When atomic H adsorbed on bare WC(0001), ending in W (coverage 1.14 per nm²) is calculated with vdW-DF2, the length of the shortest adsorbate-to-surface H-W bond is 2.00 angstrom.
We ran r2SCAN+rVV10 on one H2 molecule in a-SiO2 with a low mass density (at one cell's bottleneck, in a ring of 8 Si and 8 O atoms, centred 2.79 Å from the nearest atom of the undisturbed glass, closest contact H to O 2.58 Å) (remark: the glass is a bond-switching model) and found that its diffusion jump length λ is 5.3 angstrom, its maximum net displacement of a glass atom in the jump over the barrier is 0.0 angstrom, its hopping barrier for that one jump from its shallower minimum, using coarser settings is 0.06 eV and its single-hop migration barrier from the deeper site (coarser settings) is 0.07 eV.
When the gas-phase bond fission of OsF2 yielding OsF + F is calculated with B2GP-PLYP-D3(BJ)//ωB97X-D3(BJ) (remark: not checked against measurements; includes a large, rough spin-orbit shift), the energy required to break the bond at T = 0 K is 5.17 eV.
When D019 Mg0.25Cd0.75 (r2SCAN structure) is calculated with PBEsol + Boltzmann transport with a constant relaxation time (remark: the same calculation in r2SCAN missed its lab check on Hall coefficients for a constant mean free path), the low-field ordinary Hall constant at 295 K for a field applied along the a direction (positive if hole-like) is 1.30 ×10⁻¹⁰ m³/C, the low-field ordinary RH (295 K, H ∥ c) is 1.63 ×10⁻¹⁰ m³/C and the ordinary ⟨RH⟩ (295 K, B → 0, orientation average) is 1.41 ×10⁻¹⁰ m³/C.
When a Ga atom (bonded to 5 O at 1.88 to 1.98 Å) in a-Ga2O3 (defect-free, quenched sample 1) is calculated with LAK on r2SCAN geometries (remark: such values missed their lab check; a learned potential made the glass; the sign means little, as η is near 1), the quadrupole interaction constant C_Q of the ⁷¹Ga nucleus is -18.2 MHz.
We ran HSE06 (relaxed in HSE06) on oxygen vacancy (V_O) in amorphous indium gallium zinc oxide with In:Ga:Zn = 1:1:4 (mean over sites, Fermi level at the conduction band minimum, against ½O2) (remark: a learned potential made the glass; not checked against measurements) and found that its ΔEf (charge +2) is 3.54 eV.
When CH3 on Si-terminated NiSi2(111) is calculated with rev-vdW-DF2 (remark: this method missed its lab check on binding energies), the Gibbs adsorption energy within the harmonic approximation at 200 °C and 10 Pa is -1.45 eV, the Gibbs adsorption energy within the harmonic approximation at 300 °C and 10 Pa is -1.21 eV and the Gibbs adsorption energy within the harmonic approximation at 400 °C and 10 Pa is -0.98 eV.
When an O atom (bonded to 2 In and 2 Zn; to 3 In and 2 Zn without the defect; 2.79 Å from the defect) at an O vacancy holding one H (charge -1; as H on metal; the missing O was bonded to 3 In and 1 Zn; nearest metals In at 1.7 Å, Zn at 2.0 Å, Zn at 2.2 Å, Zn at 2.7 Å and Zn at 3.0 Å) in amorphous InZnO_x (In/Zn = 1/3) is calculated with LAK on r2SCAN geometries (remark: such values missed their lab check; a learned potential made the glass; it may ionize in a larger cell; metals trap two of the electrons, and in HSE06 such forms are almost never as stable as charge +1), the ¹⁷O quadrupolar coupling constant C_Q is 2.69 MHz.